r2SCAN gives the Sn(Bi) defect in Ca2ScBiO6 (P21/c) (1 in every 4 substituted) a net μ_spin per cell of 1 μB and a maximum spin magnetic moment on a single atom of 0.166 μB.